* Ge3SiO8 [C2/m, monoclinic], +1.5% [100] uniaxial strain: rigid-ion Morse (force field) E(ε) − E(0) 2.159 meV per atom, uniaxial stress (tension positive) 5.002 GPa
* Re2MoO9 [P4/mmm, tetragonal], biaxially strained by +1.5% in the (110) plane: PET-OMat-S (machine-learned potential) E(ε) − E(0) 7.729 meV per atom, average in-plane normal stress (+ tensile, − compressive) 5.746 GPa
* TaW5Mo2 [Pm, monoclinic], biaxially strained by -2% in the (010) plane: EAM (force field) E(ε) − E(0) 21.26 meV per atom, average in-plane normal stress (+ tensile, − compressive) -10.99 GPa
* La2BiSb3 [Aem2, orthorhombic], biaxially strained by -3% in the (001) plane, cell otherwise fixed: PET-MAD-S 1.6 (machine-learned potential) E(ε) − E(0) 20.98 meV per atom, average in-plane normal stress (+ tensile, − compressive) -3.836 GPa
* CuAlAs2P2 [C2, monoclinic], biaxially strained by -1.5% in the (001) plane: DFT (PBEsol) E(ε) − E(0) 4.625 meV per atom, average in-plane normal stress (+ tensile, − compressive) -2.697 GPa
* B2 MnZn, biaxially strained by -3.6% in the (001) plane, cell otherwise fixed: PET-OMat-S (machine-learned potential) E(ε) − E(0) 23.67 meV per atom, average in-plane normal stress (+ tensile, − compressive) -8.662 GPa
* ZnHgI4 [P-4m2, tetragonal], -0.8% [100] uniaxial strain: PBE+D3(BJ) E(ε) − E(0) 0.239 meV per atom, uniaxial stress (tension positive) -0.254 GPa
* FeNiTe2 [P-3m1, trigonal], biaxially strained by -4.5% in the (10-10) plane: MACE-MPA-0 (machine-learned potential) E(ε) − E(0) 31.33 meV per atom, average in-plane normal stress (+ tensile, − compressive) -6.656 GPa
* AlNO4 [P3_121, trigonal], +1.5% [0001]/[1-100] shear strain: PET-MAD-S 1.6 (machine-learned potential) E(ε) − E(0) 0.391 meV per atom, σ_shear 0.849 GPa
* CsCl-type AgLa, biaxially strained by +2% in the (001) plane, cell otherwise fixed: PET-MAD-S 1.6 (machine-learned potential) E(ε) − E(0) 6.711 meV per atom, average in-plane normal stress (+ tensile, − compressive) 1.906 GPa
* WReO6 [P4/mmm], +1.5% biaxial strain in the (110) plane: DFT (PBE) (remark: doubtful) E(ε) − E(0) 7.696 meV per atom
* CoNiSi4 [R-3m, rhombohedral], +1.5% [11-20] uniaxial strain: DFT (PBEsol) (remark: doubtful: it includes the strain energy of another functional's geometry) E(ε) − E(0) 4.493 meV per atom
* Co3NiSi8 [C2/m, monoclinic], -1% [010] uniaxial strain: GFN1-xTB (tight binding) E(ε) − E(0) 0.460 meV per atom, uniaxial stress (tension positive) -1.085 GPa
* WAsBr, sheet, +2% biaxial strain in its plane: BLYP E(ε) − E(0) 7.224 meV per atom, avg. in-plane σ2D (tension > 0) 1.710 N/m
* NaLaTi2O6 (sodium lanthanum titanate) [P4/mmm, tetragonal], biaxially strained by +2% in the (110) plane, cell otherwise fixed: PET-OMat-S+D3(BJ) (machine-learned potential) E(ε) − E(0) 12.19 meV per atom, average in-plane normal stress (+ tensile, − compressive) 7.955 GPa
* Sn2GeSi [P-4m2, tetragonal], biaxially strained by -0.5% in the (001) plane: r2SCAN+rVV10 E(ε) − E(0) 0.463 meV per atom, average in-plane normal stress (+ tensile, − compressive) -0.533 GPa
* D019 Ti3Sn [P6_3/mmc, hexagonal], +3% [11-20]/[0001] shear strain: PET-OMat-S (machine-learned potential) E(ε) − E(0) 1.241 meV per atom, σ_shear 0.774 GPa
* FeBr2 (iron(II) bromide), two-dimensional (2D) nanosheet, +1% in-plane biaxial strain: MACE-MPA-0 (machine-learned potential) E(ε) − E(0) 1.082 meV per atom, avg. in-plane σ2D (tension > 0) 0.410 N/m
* ferroelectric orthorhombic zirconia, biaxially strained by -1.2% in the (100) plane: rigid-ion Morse (force field) E(ε) − E(0) 5.509 meV per atom, average in-plane normal stress (+ tensile, − compressive) -6.454 GPa
* In8SeSTe6 [Cmm2], +2% uniaxial strain along [001]: PET-MAD-S 1.6 (machine-learned potential) E(ε) − E(0) 1.083 meV per atom, uniaxial stress (tension positive) 0.522 GPa
* CuCoPtNi [Pmmm, orthorhombic], biaxially strained by -1.5% in the (100) plane: EAM (force field) E(ε) − E(0) 2.870 meV per atom, average in-plane normal stress (+ tensile, − compressive) -2.736 GPa
* NiMn [R-3m, rhombohedral], biaxially strained by -3% in the (0001) plane: MEAM (force field) E(ε) − E(0) 22.26 meV per atom, average in-plane normal stress (+ tensile, − compressive) -10.94 GPa
* InAlSb2 [P-4m2, tetragonal], biaxially strained by -1% in the (110) plane: MACE-MPA-0 (machine-learned potential) E(ε) − E(0) 1.149 meV per atom, average in-plane normal stress (+ tensile, − compressive) -0.564 GPa
* Ge9Si [R3m], -1.5% biaxial strain in the (0001) plane, other dimensions held: r2SCAN meta-GGA E(ε) − E(0) 6.618 meV per atom, average in-plane normal stress (+ tensile, − compressive) -3.233 GPa